Computed values

When electrons in CuNb3O8 (space group P21/c) is calculated with r²SCAN + SOC (remark: The undoped crystal's own electrons and holes change the coefficient by 10 μV/K or more up to 10¹⁸ per cm³ at 600 K and up to 10²⁰ at 900 K, and the second set's often at heavier doping and lower temperature too. Those values hang on the gap, and on giving electrons and holes the same relaxation time. r2SCAN usually makes a gap too narrow. HSE06 gives these bands a gap of 1.76 eV; The electrons are so heavy that they may hop rather than move in bands, which the calculation assumes), the 600 K Seebeck coefficient when doped to 1e+18 carriers per cubic centimeter is -574 μV/K, the 600 K Seebeck coefficient when doped to 1e+19 carriers per cubic centimeter is -583 μV/K, the 600 K Seebeck coefficient when doped to 1e+20 carriers per cubic centimeter is -390 μV/K and the 600 K Seebeck coefficient when doped to 1e+21 carriers per cubic centimeter is -197 μV/K.

We ran r2SCAN meta-GGA on α-HfF4 and found that its vibrational free energy at 50 K is 56 meV atom⁻¹, its vibrational free energy at 100 K is 55 meV atom⁻¹, its vibrational free energy at 200 K is 45 meV atom⁻¹, its vibrational free energy at 298 K is 27 meV atom⁻¹, its vibrational free energy at 600 K is -67 meV atom⁻¹ and its vibrational free energy at 1000 K is -249 meV atom⁻¹.

When BaAgSeF (space group P4/nmm) is calculated with r2SCAN meta-GGA, the pressure coefficient dω/dp of the highest optical phonon is 5.8 cm-1/GPa, the γi of the highest-frequency mode is 1.12, the minimum of −∂ln ωi/∂ln V over modes with ωi ≥ 50 cm-1 is 1.0 and the bulk modulus B is 52 GPa.

We ran r2SCAN meta-GGA on Li3BS3 (space group Pnma) (at 300 K) and found that its intragrain lattice thermal conductivity along a for a grain size of 100 nm is 2.4 W m-1 K-1, its lattice thermal conductivity along the b axis within a single 100 nm grain is 1.9 W m-1 K-1 and its intragranular κ_lat along the c axis (grain size 100 nm) is 2.2 W m-1 K-1.